First-principles data

At the DFT (r2SCAN) level, TiSiO4 (P2) (remark: doubtful) shows a directionally averaged hole effective mass (harmonic mean) of 2.250 m_0.
At the mBJ level, GeSi2N4 (Cc) (-1.5% biaxial strain in the (001) plane) (remark: doubtful) shows a directionally averaged hole effective mass (harmonic mean) of 1.458 m_0.